- Sb2B9N9HBr3 [C2, monoclinic]: r2SCAN+rVV10 formation energy per atom -1.1 eV per atom
- Ba2CrN3 [P-1]: DFT (r2SCAN) net spin moment 0.0 μ_B/atom